DFT results

| crystal | symmetry | method | remark | result |
|---|---|---|---|---|
| vanadium pentafluoride (VF5) | Pnma | r²SCAN+rVV10 | - | highest phonon frequency ω_max 851 cm⁻¹; zone-center wavenumber νLO of the highest longitudinal mode 851 cm⁻¹; mean phonon frequency 340 cm⁻¹; equivalent Debye temperature for the first phonon frequency moment 652 K; width of the widest forbidden frequency range between phonon bands 150 cm⁻¹; vibrational zero-point energy 63.2 meV/atom |
| Mg1 Mn2 O8 V2 | Amm2 | r²SCAN+U | - | highest phonon frequency ω_max 971 cm⁻¹; zone-center wavenumber νLO of the highest longitudinal mode 971 cm⁻¹; mean phonon frequency 378 cm⁻¹; equivalent Debye temperature for the first phonon frequency moment 725 K; width of the widest forbidden frequency range between phonon bands 119 cm⁻¹; vibrational zero-point energy 70.3 meV/atom |
| O1 P3 Sr3 Ta1 | Pnma | r²SCAN+rVV10 | - | highest phonon frequency ω_max 696 cm⁻¹; zone-center wavenumber νLO of the highest longitudinal mode 696 cm⁻¹; mean phonon frequency 212 cm⁻¹; equivalent Debye temperature for the first phonon frequency moment 406 K; width of the widest forbidden frequency range between phonon bands 237 cm⁻¹; vibrational zero-point energy 39.4 meV/atom |
| UFe4Al8 | I4/mmm | r²SCAN | - | highest phonon frequency ω_max 402 cm⁻¹; mean phonon frequency 243 cm⁻¹; equivalent Debye temperature for the first phonon frequency moment 467 K; width of the widest forbidden frequency range between phonon bands 0 cm⁻¹; vibrational zero-point energy 45.2 meV/atom; cV(298 K) 0.423 J g⁻¹ K⁻¹ |
| silver indium telluride (AgInTe2) | P-4m2 | r²SCAN+rVV10 | may be too low, without LO-TO splitting | highest phonon frequency ω_max 188 cm⁻¹ |
| B1 Gd3 O9 W1 | P63 | r²SCAN | - | highest phonon frequency ω_max 1361 cm⁻¹; zone-center wavenumber νLO of the highest longitudinal mode 1361 cm⁻¹; mean phonon frequency 402 cm⁻¹; equivalent Debye temperature for the first phonon frequency moment 772 K; width of the widest forbidden frequency range between phonon bands 322 cm⁻¹; vibrational zero-point energy 74.8 meV/atom |
| Ba1 Cd1 F1 Sb1 | P4/nmm | r²SCAN+rVV10 | - | highest phonon frequency ω_max 309 cm⁻¹; zone-center wavenumber νLO of the highest longitudinal mode 309 cm⁻¹; mean phonon frequency 124 cm⁻¹; equivalent Debye temperature for the first phonon frequency moment 238 K; width of the widest forbidden frequency range between phonon bands 21 cm⁻¹; vibrational zero-point energy 23.1 meV/atom |
| As1 K1 Ni1 O4 | R-3 | r²SCAN+U | - | highest phonon frequency ω_max 899 cm⁻¹; zone-center wavenumber νLO of the highest longitudinal mode 896 cm⁻¹; mean phonon frequency 360 cm⁻¹; equivalent Debye temperature for the first phonon frequency moment 691 K; width of the widest forbidden frequency range between phonon bands 244 cm⁻¹; vibrational zero-point energy 67.0 meV/atom |
| enargite-type copper selenophosphate | - | r²SCAN | - | highest phonon frequency ω_max 380 cm⁻¹; zone-center wavenumber νLO of the highest longitudinal mode 379 cm⁻¹; mean phonon frequency 164 cm⁻¹; equivalent Debye temperature for the first phonon frequency moment 314 K; width of the widest forbidden frequency range between phonon bands 119 cm⁻¹; vibrational zero-point energy 30.5 meV/atom |
| Ag3(AsF6)F6 | P-1 | r²SCAN | may be too low, without LO-TO splitting | highest phonon frequency ω_max 722 cm⁻¹ |
| Ge5 S4 Se1 | C2/m | r²SCAN | may be too low, without LO-TO splitting | highest phonon frequency ω_max 271 cm⁻¹ |
| Ca1 O11 P4 | P21/c | r²SCAN | - | highest phonon frequency ω_max 1399 cm⁻¹; mean phonon frequency 536 cm⁻¹; equivalent Debye temperature for the first phonon frequency moment 1029 K; width of the widest forbidden frequency range between phonon bands 120 cm⁻¹; vibrational zero-point energy 99.8 meV/atom; cV(298 K) 0.729 J g⁻¹ K⁻¹ |
| B2 C1 Ce1 | R-3m | r²SCAN | - | highest phonon frequency ω_max 1356 cm⁻¹; mean phonon frequency 489 cm⁻¹; equivalent Debye temperature for the first phonon frequency moment 938 K; width of the widest forbidden frequency range between phonon bands 356 cm⁻¹; vibrational zero-point energy 90.9 meV/atom; cV(298 K) 0.378 J g⁻¹ K⁻¹ |
| Ag1 P1 Rb2 S4 | P-1 | r²SCAN+rVV10 | - | highest phonon frequency ω_max 580 cm⁻¹; zone-center wavenumber νLO of the highest longitudinal mode 580 cm⁻¹; mean phonon frequency 193 cm⁻¹; equivalent Debye temperature for the first phonon frequency moment 370 K; width of the widest forbidden frequency range between phonon bands 107 cm⁻¹; vibrational zero-point energy 35.9 meV/atom |
| Ca2 Cl2 Ni1 O10 Te4 | P-1 | r²SCAN+U | - | highest phonon frequency ω_max 823 cm⁻¹; zone-center wavenumber νLO of the highest longitudinal mode 823 cm⁻¹; mean phonon frequency 310 cm⁻¹; equivalent Debye temperature for the first phonon frequency moment 594 K; width of the widest forbidden frequency range between phonon bands 50 cm⁻¹; vibrational zero-point energy 57.6 meV/atom |
| erbium(III) chloride (ErCl3) | C2/m | r²SCAN+rVV10 | - | highest phonon frequency ω_max 285 cm⁻¹; zone-center wavenumber νLO of the highest longitudinal mode 282 cm⁻¹; mean phonon frequency 157 cm⁻¹; equivalent Debye temperature for the first phonon frequency moment 301 K; width of the widest forbidden frequency range between phonon bands 77 cm⁻¹; vibrational zero-point energy 29.2 meV/atom |